Simulation summary

| formula | system | method | remark | a_iso(¹⁴N) [MHz] | axial part b of the ¹⁴N hyperfine interaction (A∥ = a_iso + 2b) [MHz] | ¹⁴N quadrupole coupling constant e²qQ/h [MHz] | N↑ − N↓ in the atom's Voronoi cell [electrons] |
|---|---|---|---|---|---|---|---|
| sinoite (disilicon dinitride oxide) | pair made of a vacant nitrogen site and a hydrogen interstitial defect, charge +1, spin 1/2, about C1 symmetry, nucleus: N with 3 Si at 1.69 to 1.74 Å, 1.69 Å from the atom with the most spin | PBEsol on HSE06 geometries | this charge is never the stable one | 12.8 | 4.50 | -1.62 | 0.086 |